Calculations on v_P× (site 4 of 5) in monoclinic Ga₃Al₅P₅As₃ (Cm, No. 8) (32-atom supercell, elemental reference states) with PBEsol+D3(BJ) (remark: doubtful: it includes the strain energy of another functional's geometry) yield a formation energy E_f of 4.1 eV. Calculations on v_In× (site 2 of 5) in monoclinic In₅NP₄ (Cm, No. 8) (30-atom supercell, elemental reference states) with DFT-LDA (remark: doubtful: it includes the strain energy of another functional's geometry) yield a formation energy E_f of 4.2 eV.